First-principles data

With PET-OMat-S (machine-learned potential), we obtain for Fe7 Ni2 Rh1 (P3m1) (remark: without LO-TO splitting) a highest phonon wavenumber at q = 0 (without LO–TO splitting) of 299 cm^-1.

With PET-OMat-S (machine-learned potential), we obtain for zinc sulfide (P42/mnm) an isotropic shear modulus μ (Hill approximation) of 28.19 GPa, an aggregate Young's modulus Y (VRH) of 73.77 GPa, an elastic stiffness coefficient c11 of 102.1 GPa, an elastic stiffness coefficient c12 of 36.44 GPa, an elastic stiffness coefficient c13 of 43.85 GPa and an elastic stiffness coefficient c33 of 131.0 GPa. Measurements on ZnS (zinc blende, F-43m) find a Young's modulus of 74.5 GPa. Measurements on ZnS (β, F-43m) find a shear modulus of 31.2 GPa.

Calculations on Cd1 Mg1 Se1 Te1 (R3m) with PBEsol+D3(BJ) yield a harmonic average of the effective mass of holes over crystal directions of 0.254 m_0.

With SevenNet-l3i5 (machine-learned potential), we obtain for O6 Pb2 Sn1 Ti1 (P4mm) a bulk modulus B_0 of 98 GPa.

With MS-PBEl, we obtain for ordered LaP0.8Sb0.2 (Immm) (remark: doubtful: it includes the strain energy of another functional's geometry) a formation enthalpy of -1.55 eV per atom.

Calculations on Cs1 Hg1 (P-1) with r2SCAN+rVV10+SOC yield an average volume per atom of 44.5 Å³ per atom.

Calculations on Ni3CuO (Pm-3m) with PBEsol+SOC yield an electronic DOS in a window of about ±0.2 eV centered on the Fermi energy of 0.867 states/eV per atom.

Calculations on Ge1 Pt4 Te5 (R-3m) (-2.4% (11-20) biaxial strain) with GGA-PBEsol yield an average volume per atom of 21.0 Å³ per atom.